DFT results

Bi<sub>2</sub>TeI (R-3m, #166), substitutional P on the Te site, 1 in 8 | r2SCAN+D3(BJ)-ATM | substitution energy 1.0 eV
Sn<sub>2</sub>SiGe<sub>3</sub> (P3m1, #156), substitutional Al on the Sn site (site 2 of 2), 1 in 8 | PET-OMat-S (machine-learned potential) | substitution energy 0.0 eV
SnSiO4 (Cmmm), Cl substituting for O (4-fold site), 1 in 16 | SevenNet-l3i5+D3(BJ) (machine-learned potential) | substitution energy 2.9 eV
NaCu<sub>2</sub> (Fd-3m, #227), substitutional Zn on the Cu site, 1 in 16 | DFT (r2SCAN) | substitution energy -0.4 eV
HfTa<sub>4</sub>C<sub>5</sub> (tetratantalum hafnium pentacarbide) (C2/m, #12), substitutional P on the C site (next to 6 Ta), 1 in 15 | PET-MAD-S 1.6 (machine-learned potential) | substitution energy 1.3 eV
Hf<sub>3</sub>Ti<sub>2</sub>N<sub>5</sub> (C2/m, #12), substitutional O on the N site (site 1 of 3), 1 in 15 | SevenNet-0 (machine-learned potential) | substitution energy -1.1 eV
TaWS<sub>4</sub> (P-6m2, #187), substitutional I on the S site (next to 3 Ta), 1 in 16 | DFT (PBEsol) (remark: doubtful: it includes the strain energy of another functional's geometry) | substitution energy 0.7 eV
Rb3TaO8 (I-42m), F substituting for O (site 1 of 2), 1 in 16 | revTPSS (remark: doubtful: it includes the strain energy of another functional's geometry) | substitution energy -2.2 eV